First-principles data

| formula | case | theory | remark | O K-edge absorption onset at a cross section of 0.25 Mb [eV] | absorption-weighted mean photon energy ⟨E⟩ at the O K edge from 528 to 548 eV [eV] | O K-edge XAS peak position (1st of 3 peaks) [eV] | absorption peak position E_peak at the O K edge (peak 2 of 3) [eV] | position of the 3rd of 3 oxygen K-edge X-ray absorption peaks [eV] |
|---|---|---|---|---|---|---|---|---|
| amorphous InGaZnO4 (cooled at 3 K/ps) | O atom (neighbours Ga at 1.87 Å (which has 4 O), In at 2.17 Å (5 O), In at 2.20 Å (5 O), Zn at 2.36 Å (4 O)), defect-free, quenched sample 3, 1 eV broadening, energy scale calibrated to ZnO's measured peak | LAK with a full core hole on r²SCAN geometries | such values missed their lab check; a learned potential made the glass | 531.96 | 538.34 | 533.9 | 538.6 | 544.8 |